Simulation summary

Formula; System; Method; Remark; Doping-induced shift ΔE of the lowest sublevel of the split CB edge for minority-spin electrons [eV]; Spectral weight, lowest split CBM level (minority spin) [%]; Energy of the second-lowest minority-spin CBM-derived level relative to the undoped CBM [eV]; Spectral weight of the second-lowest CBM-derived level (minority spin) [%]
Si3Ge (space group P-4m2) in which N replaces 1.56% of the Ge atoms (1.9×10²⁰ cm⁻³); ordered alloy, periodic array of neutral dopants, at the undoped r2SCAN lattice, site symmetry m, no spin-orbit coupling; r2SCAN; "not checked against measurements; another form is close in energy, and other methods may prefer it"; -0.053; 77; 0.180; 19